Simulation summary

compound, space group, case, theory, result, measured
Zr3Pt2NiGe3, P3m1, -0.5% biaxial strain in the (11-20) plane, r2SCAN+SOC, calculated direct band gap 1.418 eV, -
Mg4CdBeS6, P2/m, -, SCAN0, calculated direct band gap 4.136 eV, -
CSe2 (carbon diselenide), Pnma, -, GW (G0W0 from HSE06), calculated direct band gap 4.267 eV, -
2H-lead iodide, P-3m1, -, GW (G0W0 from LDA), calculated direct band gap 3.243 eV, band gap = 2.6 eV (300 K)
Ti2P2O9, P21/c, -, mTASK, calculated direct band gap 4.225 eV, -
CS2 (carbon disulfide), P42/mnm, -, DFT (LDA), calculated direct band gap 2.539 eV, -
C4H8I4Sn, P-421c, at 3 GPa, HSE06+D3(BJ), calculated direct band gap 3.993 eV, -
Zn3Al3Si2TaO14, P321, -, PBE0, calculated direct band gap 6.080 eV, -
In4AlP3As2, Imm2, -, DFT-HSE06, calculated direct band gap 1.200 eV; median photon energy hν for optical transitions 4.682 eV, -
Mo2SSe2Te, P3m1, -, HSE03, calculated direct band gap 0.878 eV, -
C4H3N3, Pc, at 3 GPa, optB88-vdW, calculated direct band gap 4.264 eV, -
vacancy-ordered double perovskite rubidium hexabromopalladate, -, -, HSE12, calculated direct band gap 1.586 eV, -